rev-vdW-DF2 gives SbSe in P-3m1 a density of 5.96 g/cm³, an energy above competing phases of 2 meV/atom and a states at Fermi level of 0.04 per eV per atom.
r2SCAN+rVV10 predicts that the barium nickel carbide BaNiC2 in P4_1 has a bulk modulus of 92 GPa.
DFT-r2SCAN predicts that a (010) slab of zinc manganese iron nitride ZnMn4FeN6 in C2/m has a work function of 3.73 eV.
derived from first-order quasi-harmonic phonons in HSE06 (with r2SCAN's k-mesh correction) predicts that N4P2Zn in R-3 has a thermoelastic relaxation strength at 300 K by HSE06 of 1.39 parts per thousand.